Computed values

formula & method & valence offset (film less substrate) [eV] & conduction offset (film less substrate) [eV] \\
\hline
Fm-3m Rb2Te(111) on Fm-3m Xe(100) & r²SCAN+rVV10 with HSE06 band edges & 4.37 & -0.08 \\